With DFT (r2SCAN), we obtain for orthorhombic Ca3In4O9 (Cmm2) a magnetization M of 0.0 μB per atom.
With DFT (r2SCAN), we obtain for SrLu2O4 (Cmcm) a magnetization M of 0.0 μB per atom.
With DFT (r2SCAN), we obtain for monoclinic Ca2O8Ti3 (C2/m) a magnetization M of 0.0 μB per atom.
With DFT (r2SCAN), we obtain for orthorhombic B4Co5Y2 (Fmmm) a magnetization M of 0.0 μB per atom.
With DFT (r2SCAN), we obtain for tetragonal BrS4Y5 (I4/m) a magnetization M of 0.0 μB per atom.
With r²SCAN+rVV10, we obtain for tetragonal GaSbSi2 (I-42d) a magnetization M of 0.0 μB per atom.
Calculations on NaV3O7 (Pmmn) with hybrid DFT (HSE06) yield a magnetization M of 0.0 μB per atom.
Calculations on cubic CPbTm3 (Pm-3m) with DFT (r2SCAN) (remark: 4f moments left out) yield a magnetization M of 0.0 μB per atom.
Calculations on tetragonal Bi2Sc3Te (I4/mmm) with DFT (r2SCAN) yield a magnetization M of 0.0 μB per atom.
With r²SCAN+rVV10, we obtain for orthorhombic Ba3Te7Th (Imm2) a magnetization M of 0.0 μB per atom.
With DFT (r2SCAN), we obtain for hexagonal CoGa2Zr6 (P-62m) a magnetization M of 0.2 μB per atom.
Calculations on monoclinic O6TiV2 (Cm) with r²SCAN+U yield a magnetization M of 0.0 μB per atom.
With DFT (r2SCAN), we obtain for tetragonal Co4GeTc3 (I4/mmm) a magnetization M of 0.0 μB per atom.
Calculations on YCuIn (P-62m) with r²SCAN+rVV10 yield a magnetization M of 0.0 μB per atom.
With DFT (r2SCAN), we obtain for Sr3Ag4Sb4 (Immm) a magnetization M of 0.0 μB per atom.
Calculations on tetragonal Ge2Pt7Sn (I4/mmm) with DFT (r2SCAN) yield a magnetization M of 0.0 μB per atom.
With DFT (r2SCAN), we obtain for trigonal Fe5Sn (P-3m1) a magnetization M of 2.2 μB per atom.
With DFT (r2SCAN), we obtain for orthorhombic Cd3MnTe4 (Pmm2) a magnetization M of 0.0 μB per atom.
With DFT (r2SCAN), we obtain for Pt5InP (P4/mmm) a magnetization M of 0.0 μB per atom.
Calculations on trigonal GeMgO6Te (P312) with hybrid DFT (HSE06) yield a magnetization M of 0.0 μB per atom.
With DFT (r2SCAN), we obtain for orthorhombic O4Pb3 (Pbam) a magnetization M of 0.0 μB per atom.
With DFT (r2SCAN), we obtain for spinel Sc2Se4Zn a magnetization M of 0.0 μB per atom.
Calculations on elpasolite CuF6NaRb2 with r²SCAN+U yield a magnetization M of 0.0 μB per atom.
Calculations on orthorhombic CuNaSe3Zr (Pnma) with DFT (r2SCAN) yield a magnetization M of 0.0 μB per atom.